Simulation summary

Ca$_{6}$Al$_{2}$Sb [Immm] was studied in r2SCAN, where its resistivity times mean free path along worst axis equals 57.6 ×10⁻¹⁶ Ω m².
Within r2SCAN, CaZrP$_{2}$ [R$\bar{3}$m] is found to have a resistivity times mean free path along worst axis of 87.7 ×10⁻¹⁶ Ω m².
Ta$_{4}$VW$_{5}$ [P4/mmm] was studied in r2SCAN, where its resistivity times mean free path along worst axis equals 9.07 ×10⁻¹⁶ Ω m².
Within r2SCAN, Ca2Pt4Zn5 [Fmmm] is found to have a resistivity times mean free path along worst axis of 62.0 ×10⁻¹⁶ Ω m².
PdRhTe$_{3}$ [Cmc2$_{1}$] was studied in r2SCAN, where its resistivity times mean free path along worst axis equals 21.6 ×10⁻¹⁶ Ω m².
Within r2SCAN, Pd$_{2}$CuIn$_{3}$ [P4/mmm] is found to have a resistivity times mean free path along worst axis of 15.1 ×10⁻¹⁶ Ω m².
Within r2SCAN, Ca$_{4}$AgInN$_{2}$ [Amm2] is found to have a resistivity times mean free path along worst axis of 254 ×10⁻¹⁶ Ω m².
Fe4Pd5Pt [P4/mmm] was studied in r2SCAN, where its resistivity times mean free path along worst axis equals 16.8 ×10⁻¹⁶ Ω m² and its spin polarisation of current equals 35 %.
V$_{4}$MnRh$_{5}$ [P4/mmm] was studied in r2SCAN, where its resistivity times mean free path along worst axis equals 13.0 ×10⁻¹⁶ Ω m² and its spin polarisation of current equals -5 %.
Within r2SCAN, CaAg$_{6}$Sn$_{2}$ [P4/mmm] is found to have a resistivity times mean free path along worst axis of 18.1 ×10⁻¹⁶ Ω m².
Within r2SCAN, Hf$_{3}$AuIn$_{2}$ [P4/mmm] is found to have a resistivity times mean free path along worst axis of 18.8 ×10⁻¹⁶ Ω m².
Within r2SCAN, MnNi$_{2}$Ir [I$\bar{4}$m2] is found to have a resistivity times mean free path along worst axis of 19.3 ×10⁻¹⁶ Ω m².